crystal  symmetry  system  method  remark  result
NH3 adsorbed on Ru(0001) precovered with 5.9 O per nm²  -  1.02 nm² cell  r2SCAN+rVV10//rev-vdW-DF2  the same calculation in rev-vdW-DF2 missed its lab check on clean surfaces  E$_{ad}$ (negative = bound) -1.70 eV; shift in adsorption energy vs. the clean surface (positive if weaker) -0.40 eV
W-site Rh in amorphous WN  -  mean over sites  PBEsol on r2SCAN geometries  not checked against measurements; a learned potential made the glass; some hops differ from the host atom's; sites were chosen for an easy hop of the host's atom  attractive interaction energy with a neighbouring W vacancy (negative if repulsive) -0.22 eV
W$_{2}$CoB$_{2}$  Immm  (111) top surface, current along [1-10], single crystal with fully diffuse surfaces  r2SCAN + a Boltzmann size-effect model  not checked against measurements; its bulk resistivity comes from a calculation that missed its lab check  electrical resistivity as a 5 nm thin film at 295 K 23.1 micro-ohm cm; electrical resistivity as a 10 nm thin film at 295 K 19.0 micro-ohm cm; electrical resistivity as a 20 nm thin film at 295 K 16.9 micro-ohm cm
hafnon (HfSiO$_{4}$)  -  H$_{\mathrm{i}}$–B$_{\mathrm{Si}}$ pair, charge 0, C1 symmetry, local vibrational mode: the highest of 4, mainly a stretch of O-H  PBEsol at r2SCAN's lattice  -  mode frequency (harmonic) 3407 1/cm
gas-phase reaction Si(vinyl)4 → SiH(vinyl)3 + C2H2  -  -  CCSD(T)//PBE0-D3(BJ)  not checked against measurements  heat of reaction at 298 K (ΔH, negative if exothermic) 175.7 kJ/mol
Q³ α-cristobalite SiO$_{2}$(101) surface (4.9 SiOH nm⁻²)  -  band of the Si-O stretch of OH bonded to Hf and Si (mixed with the motion of the slab's own bonds; one mode per cell) at the reacting site after the step Hf-O-H* + SiCl4 → Hf-O-SiCl3* + HCl (earlier: HfCl4 binds at O-H and loses Cl as HCl, then H2O replaces the grafted group's Cl with OH, releasing HCl (three times)), 1.6 nm² cell  GGA-PBEsol  not checked against measurements; a dipole slope is far from the other methods'; the product may have lower forms; rough, from few k-points  IR band intensity per simulation cell (sum over both field directions parallel to the surface) 250 km/mol
Si–O bond cleavage in SiF$_{3}$-OSi(CH$_{3}$)$_{3}$ (silylated oxide or low-k film cluster model) by HF$_{2}$⁻ in aqueous solution  -  3 further explicit waters, etchant at 1 mol/L, associative path  LC-ωPBE-D3(BJ)/SMD//B3LYP-D4  this method missed its lab check; rough, as its top isn't a saddle  Gibbs energy of activation at 25 °C taken as the largest increase from the reactants or any preceding minimum 34.7 kJ/mol; log10 of the pseudo-first-order Eyring rate constant per bond in s⁻¹ at 25 °C and 1 mol/L etchant 6.7
gas-phase dissociation SnCl2(NEtMe)⁻ → SnCl2 + NEtMe⁻  -  -  ωB97M-V//ωB97X-D3(BJ)  not checked against measurements  dissociation energy D_0 3.56 eV
InGaZnO$_{4}$  P2/m  Si$_{\mathrm{Ga}}$–Mg$_{\mathrm{Zn}}$ pair, Ga and Zn ordered in rows, charge +1, C1 symmetry, atom: the defect's Si, with 4 O as neighbours  r²SCAN  -  highest single-atom vibrational wavenumber with all other atoms frozen 662 1/cm; ν̃_E (intermediate-stiffness axis, all other atoms fixed) 635 1/cm; Einstein-oscillator wavenumber ν̃_E for one atom vibrating along its axis of smallest force constant in an otherwise rigid lattice 528 1/cm
LaIr$_{2}$Si$_{2}$  P4/nmm  r2SCAN structure  LAK  -  average carrier speed at the Fermi level 4.87 ×10⁵ m/s
reaction Ir(CH2CHCHCH2)(Cp)* → Ir(cyclo[CCHCHCHCH])(CH2CHCHCH2)* + H* on Ir(111)  -  -  rev-vdW-DF2  -  C-H bond length in the transition state (breaking bond) 1.38 Å; abs(ν$_{imag}$) at the TS, rigid slab 483 1/cm; total net Bader charge of the adsorbed species in the TS geometry 0.18 e; ZPVE correction to the forward barrier height -0.14 eV
one Mo atom on free-standing monolayer h-BN with a four-atom hole (one N and its three neighbours) whose 6 rim atoms are replaced by O  -  -  r2SCAN+rVV10  this method missed its lab check  maximum binding energy over all sites, relative to the free atom (positive = bound) 0.42 eV; energy at the most stable site relative to bulk Mo 5.58 eV; ΔE at the most stable site, relative to an adatom on the defect-free sheet -0.17 eV
polar orthorhombic ZrO$_{2}$ (space group 29) with a cation-site Ge fraction of 6.25%  -  (111) film at 0% biaxial strain, one quasi-random Zr30Ge2O64 cell, single domain, axis 1 the long one and 3 along the polarization as counted from fluorite  r²SCAN  not checked against measurements  elastic modulus C11 280 GPa; elastic modulus C22 368 GPa; elastic modulus C33 377 GPa; elastic modulus C23 131 GPa; elastic modulus C13 85 GPa; elastic modulus C12 110 GPa
GaN(10-10) passivated with a single OH on every outermost Ga and a single H on every outermost N  -  etch step *Ga + *OH + HF(g) → *Ga-F + H2O(g) (HF turning OH into H2O), 0.99 nm² cell  rev-vdW-DF2//r2SCAN+rVV10  not checked against measurements  initial-state adsorption energy E$_{ad}$ (negative for binding) -0.79 eV; E$_{rxn}$ (non-interacting products minus non-interacting reactants) -0.22 eV; energy of reaction for the most favourable site examined, with reactants and products at infinite separation -0.22 eV; relative energy of the adsorbed product state (separated reactants = 0) -0.67 eV; E$_{des}$ of the gaseous product 0.45 eV
Ta  Im-3m  F migration by the interstitial mechanism, path: the lowest for long-range travel  RPBE  -  diffusion energy barrier 0.40 eV
aqueous cleavage of the Si-N bond of SiCl(OH)2-NHSiH3 (a cluster model of nitride with leftover Cl) by OH⁻  -  3 further explicit waters, etchant at 1 mol/L, associative path  r2SCAN-D4/SMD//B3LYP-D4  this method missed its lab check  Gibbs free energy of the reactant complex relative to the separated reactants at 25 °C -26.8 kJ/mol; Gibbs energy of activation for TS1 measured from the separated reactants (Si-O formation and H transfer, 25 °C) 34.9 kJ/mol; G$_{rel}$ of the intermediate (adduct, 25 °C, separated reactants as reference) -23.1 kJ/mol; G(TS2) − ΣG(isolated reactants) for Si–N bond breaking with 2 H transfers at 25 °C 35.7 kJ/mol; Gibbs free energy of the product complex relative to the separated reactants at 25 °C -57.3 kJ/mol